Computed values

## Sc2SeN [P4/mmm, #123]
PET-OMAD-S (machine-learned potential) results
remark: doubtful: the cell and its end members may not have kept one structure
energy of mixing from ScSe and ScN in the Fm-3m structure: 500.5 meV/atom

## Sc4Se3N [Pm-3m, #221]
PET-OMAD-S (machine-learned potential) results
remark: doubtful: the cell and its end members may not have kept one structure
energy of mixing from ScSe and ScN in the Fm-3m structure: 328.1 meV/atom